First-principles data

Task: estimate the Boltzmann equation in PET-MAD, on a structure that the potential relaxed and DFT didn't, with Y's mass set to 175 result for YTaO4 (space group P2/c) (temperature: 300, mass of: Y, mass: 175.0).
Answer: average κ_L at 300 K (MLIP, BTE, one element's mass modified) 6.71 W/m·K, largest eigenvalue of the κ_l tensor at 300 K (Peierls–Boltzmann equation, machine-learned force field, mass of one species rescaled) 8.33 W/m·K, lowest directional κ_L at 300 K from the phonon Boltzmann transport equation using a machine-learning interatomic potential, with one element's mass modified 4.64 W/m·K, ratio of maximum to minimum directional lattice thermal conductivity at 300 K from the Boltzmann transport equation with a machine learning potential and a modified atomic mass for one element 1.79, average isotopically pure lattice thermal conductivity at 300 K (BTE, machine-learning potential, atomic mass of one element changed) 6.72 W/m·K and MLIP-BTE average phonon linewidth normalized by frequency at 300 K with mass substitution on one element 1.92 %

Q: What does r2SCAN give for VTaB3(010) surface (space group Cmcm)?
A: The surface formation energy is 3.61 J/m^2.

Q: What does r2SCAN give for ZnCd2MgTe4 (space group I-4)?
A: The λ (r2SCAN, 0.1 holes/atom) is 0.32, the ω_log (r2SCAN, 0.1 holes/atom) is 6.3 meV, the superconducting critical temperature T_c at a hole doping of 0.1 per atom (anisotropic theory, r2SCAN) is 0.0 K and the r2SCAN T_c for p-type doping of 0.1 holes per atom is 0.0 K.

Task: estimate the r2SCAN result for RbCr3S5 (space group C2/m).
Answer: shear elastic modulus 38 GPa and Young's modulus of elasticity 94 GPa

Q: What does r2SCAN give for Al4Fe5 (space group I4/mmm)?
A: The bandwidth of hyperbolic dispersion is 0.00 eV, the chroma √(a*² + b*²) is 2, the CIE 1976 lightness (L*) is 76, the CIE a* is 1, the CIE 1976 colour parameter b* is -1 and the minimum principal-axis plasma energy ħω_p,min is 4.77 eV.

Q: What does r2SCAN give for NbLiO2 (space group P63/mmc)?
A: The optical permittivity ε_opt is 8.26, the frequency of the lowest Γ-point optical mode is 71 cm⁻¹, the highest Γ-point phonon frequency including LO–TO splitting is 733 cm⁻¹, the ω_min of the polar optical modes is 227 cm⁻¹ and the birefringence in the static limit is 1.24.

Task: estimate the r2SCAN result for Ta2NbC3 (space group Immm).
Answer: mean atomic volume 11.2 A^3/atom

Experimentally, ZrSe2 (P-3m1) has a density of 5.47 g/cm³.
Q: What does optB86b-vdW give for 1T-ZrSe2 (space group P-3m1)?
A: The density is 5.49 g/cm^3 and the energy above the lowest-energy combination of other phases is -89 meV/atom.

Q: What does G0W0 from r²SCAN give for Ga2MgGeN4 (space group I-42m)?
A: The one-shot GW gap E_g to which the spectrum is adjusted is 3.81 eV and the calculated QP gap at the G0W0 level is 3.81 eV.

Q: What does r2SCAN give for Al2Ag3K (space group Cmcm)?
A: The shear elastic modulus is 25 GPa and the Young's modulus of elasticity is 64 GPa.

Q: What does AMSET without the carriers' screening of phonons (r²SCAN's bands fitted to HSE06's, with spin-orbit coupling) give for In2BaTe4 (space group Cccm)?
A: The Fröhlich scattering fraction for electrons in the impurity-free crystal at 600 K is 99 %, the ratio of the maximum n-type power factor along the best axis to the worst-axis power factor at the same carrier concentration (AMSET, 600 K) is 2.9, the AMSET power factor at 600 K and optimal electron doping along the most favourable axis is 9.6 μW/(cm K²), the σ (AMSET, n_e = 10¹⁹ cm⁻³, T = 600 K) is 60 S/cm and the μ_n from AMSET at 600 K and 10¹⁹ electrons/cm³ is 37 cm²/(V s).

Q: What does r²SCAN+rVV10 give for CuCd2GaTe4 (space group I-4) (remark: without LO-TO splitting)?
A: The highest-frequency Γ mode without LO–TO splitting is 208 cm⁻¹.